First-principles data

A Ti atom (in I3Ti; bonded to 3 I, and to 2 O of the surface) of the adsorbed product of the step O-H* + TiI4 → O-TiI3* + HI on (001)-oriented anatase TiO2 after surface hydroxylation (4.7 × 10¹⁴ terminal OH groups/cm²) (surface concentration Γ = 0.78 nm⁻²) was studied in r²SCAN ΔSCF on r²SCAN+rVV10 geometries (remark: its lab check passed, but had no case like this; the real surface's full reconstruction is left out; its calibration, in a metal, may not carry over; the product may have lower forms; less sure for a transition metal in a compound), where its Ti 2p3/2 binding energy (referenced to the vacuum level of the adsorbate-free surface, calibrated to one measured line) equals 462.35 eV.
A Ti atom (in Cl2Ti; bonded to 2 Cl, and to 4 O of the surface) of the adsorbed product of the step TiCl3* → TiCl2* + Cl* (earlier: TiCl4 dissociates at its bond to Cl) on clean wz-ZnO(10-10) surface (surface concentration Γ = 0.75 nm⁻²) was studied in HSE06 ΔSCF on r²SCAN+rVV10 geometries (remark: its lab check passed, but had no case like this; its calibration, in a metal, may not carry over; the product may have lower forms; less sure, as electrons probably drifted into a level that the hole pulls down; less sure for a transition metal in a compound), where its Ti 2p3/2 binding energy (referenced to the vacuum level of the adsorbate-free surface, calibrated to one measured line) equals 463.01 eV.
A surface Ti atom (bonded to 5 N, and to Al of the adsorbate; 0.1 Å below the adsorbate-free surface's top heavy atom) beside the adsorbed product of the step AlEt3 → AlEt2* + Et* on pristine TiN (100) facet (surface concentration Γ = 0.86 nm⁻²) was studied in RPBE ΔSCF on r²SCAN+rVV10 geometries (remark: its lab check passed, but had no case like this; its calibration, in a metal, may not carry over; the product may have lower forms), where its binding energy of the Ti 2p3/2 photoemission line (zero at the Fermi level, calibrated using one measured line) equals 454.62 eV.
A Ti atom (bonded to 4 F, and to 2 O of the surface) of intact adsorbed TiF4 on hydroxylated monoclinic HfO2(-111), with 2.3 terminal OH and 2.3 bridging OH per nm² (coverage 0.76 per nm²) was studied in r²SCAN ΔSCF on r²SCAN+rVV10 geometries (remark: its lab check passed, but had no case like this; its calibration, in a metal, may not carry over; less sure, as electrons probably drifted into a level that the hole pulls down; less sure for a transition metal in a compound), where its Ti 2p3/2 binding energy (referenced to the vacuum level of the adsorbate-free surface, calibrated to one measured line) equals 464.24 eV.
A surface Ti atom (bonded to 2 H and 9 Ti; 0.1 Å above the adsorbate-free surface's top heavy atom) beside the adsorbed product of the step H2 → H* + H* (H2 dissociates at a bond to H) on bare (0001)-oriented titanium surface (surface concentration Γ = 0.84 nm⁻²) was studied in r²SCAN ΔSCF on r²SCAN+rVV10 geometries (remark: its lab check passed, but had no case like this; the product may have lower forms), where its binding energy of the Ti 2p3/2 photoemission line (zero at the Fermi level, calibrated using one measured line) equals 453.83 eV, its Ti 2p3/2 relative binding energy (substrate line set to zero) equals 0.11 eV, its Ti 2p3/2 BE shift from the substrate line (initial-state part only) equals 0.25 eV and its relaxation contribution to the Ti 2p3/2 chemical shift with respect to the substrate peak equals -0.14 eV.
Within r²SCAN ΔSCF, a Ti atom (bonded to 3 O at 1.91 to 2.14 Å and 4 N at 2.07 to 2.58 Å; bonded to the added O; 0.4 Å outside the electrode's outer plane) at O on N's site (in the electrode's outer plane) in a stack of metal-insulator-metal stack of monoclinic (010) ZrO2 with (001) TiN electrodes and an additional oxygen dose of 5.5 × 10¹⁴ atoms/cm² (remark: atoms' shifts narrowly missed their lab check; one small model of the interface) is found to have a Ti 2p3/2 CEBE (zero at E_F, scale calibrated to one measured line) of 456.51 eV and a Ti 2p core-level shift relative to the mean binding energy inside the defect-free electrode of 1.46 eV.